Computed values

Calculations on an O atom (in AlCl3HHfO2; bonded to Al and Hf) of the adsorbed product of the step Al-O-H* + HfCl4 → Al-O-HfCl3* + HCl (earlier: AlMe3 monomer binds at O-H and loses Me as CH4, then H2O replaces the grafted group's Me with OH, releasing CH4 (twice)) on SiO2(101) (α-cristobalite, single SiOH: 4.9 nm⁻²) (θ = 0.61 nm⁻²) with PBEsol ΔSCF on r2SCAN+rVV10 geometries (remark: its lab check passed, but had no case like this; the product may have lower forms) yield a BE(O 1s) relative to E_vac of the surface prior to adsorption (single-line experimental calibration) of 536.64 eV and an O 1s CLS relative to the substrate component of -1.30 eV.
Calculations on a manganese-on-lanthanum substitution in hexagonal La2O3 in P-3m1, no. 164 (total magnetic moment 3 μB for q = +1 and 4 μB for q = 0, metastable configuration at q = +1) with HSE06 (remark: one charge is never the lowest (negative U); may be a broken-symmetry spin state; such values missed their lab check) yield a 1D effective phonon energy ħΩ, charge +1, +1/0 CCD of 21 meV, a reorganization energy in charge state 0, from the optimized geometry of charge state +1 of 1.13 eV, a S (q = 0, from the q = +1 geometry) of 40, a 1D effective phonon energy ħΩ, charge 0, +1/0 CCD of 24 meV and a 0 K emission peak width (FWHM) for capture of a CBM electron by the +1 charge state of 0.46 eV.